Calculated properties

tetragonal (P42/nmc) HfO2 with Y on 12.5% of the cation sites and compensating vacancies on 3.12% of the O sites, with the dopants filling adjacent cation planes in turn, normal to the polar phase's a axis, relaxed lattice, Hf$_{28}$Y$_{4}$O$_{62}$ simulation cell
functional: LDA
remark: the same calculation in r2SCAN+rVV10 missed its lab check; the tetragonal cell is distorted, and is tetragonal only on average
mean strain-clamped static permittivity, electronic plus ionic: 38.7
minimum principal static dielectric constant (clamped, constant strain): 22.6
intermediate principal static dielectric constant at constant strain: 30.5
largest principal static dielectric constant at fixed strain: 63.0

Pca2₁ Hf$_{0.5}$Zr$_{0.5}$O$_{2}$ with 6.25% Er on cation sites, compensated by vacancies on 1.56% of O sites, relaxed lattice parameters and positions (zero stress), one Hf$_{15}$Zr$_{15}$Er$_{2}$O$_{63}$ SQS, no configurational averaging
functional: r2SCAN
mean strain-clamped static permittivity, electronic plus ionic: 23.5
ε$_{aa}$(0) at fixed strain, a being the long axis: 20.3
strain-clamped static dielectric constant ε$_{bb}$: 24.9
static relative permittivity ε$_{r}$ along the polar c-axis at constant strain: 25.2

Pca2₁ Hf$_{0.5}$Zr$_{0.5}$O$_{2}$ with 6.25% La on cation sites, compensated by vacancies on 1.56% of O sites, (111) layer biaxially strained by +3%, one Hf$_{15}$Zr$_{15}$La$_{2}$O$_{63}$ quasirandom cell, no configurational averaging
functional: r2SCAN
remark: not checked against measurements; the polar phase is strongly distorted
mean strain-clamped static permittivity, electronic plus ionic: 31.8
static relative permittivity ε$_{r}$ along the film normal at constant strain: 33.2
average high-frequency dielectric constant ε$_{∞}$: 4.76
ε$_{aa}$(0) at fixed strain, a being the long axis: 22.4
strain-clamped static dielectric constant ε$_{bb}$: 31.3
static relative permittivity ε$_{r}$ along the polar c-axis at constant strain: 41.6

Ti-doped polar orthorhombic Hf$_{0.5}$Zr$_{0.5}$O$_{2}$ (Pca2₁) with Ti on 6.25% of cation sites, (001) layer biaxially strained by 0%, one Hf$_{15}$Zr$_{15}$Ti$_{2}$O$_{64}$ quasirandom cell, no configurational averaging
functional: LDA
remark: not checked against measurements
mean strain-clamped static permittivity, electronic plus ionic: 24.6
static relative permittivity ε$_{r}$ along the film normal at constant strain: 24.7
average high-frequency dielectric constant ε$_{∞}$: 5.48
ε$_{aa}$(0) at fixed strain, a being the long axis: 21.7
strain-clamped static dielectric constant ε$_{bb}$: 27.4
static relative permittivity ε$_{r}$ along the polar c-axis at constant strain: 24.7